Calculated properties

Crystal, Symmetry, System, Functional, Result
tetragonal BaLi₄Y₄, #139, -, GGA-PBEsol, theoretical VBM–CBM gap 0.0 eV
tetragonal Pd₆NiAl, #123, -, optPBE-vdW, electronic density of states near the Fermi level (within about 0.2 eV) 1.528 states/eV per atom
wolframite InTaO4, P2/c, "+2% biaxial strain in the (010) plane, other dimensions held", r²SCAN, average nearest-neighbour interatomic distance 1.986 Å; shortest In–X distance (X in the first shell) 2.169 Å; distance from In to its farthest first-shell neighbor 2.256 Å
triclinic C₁₁H₁₅CuCl₂N₂O₂, #1, -, PBEsol0, theoretical minimum vertical band gap 2.210 eV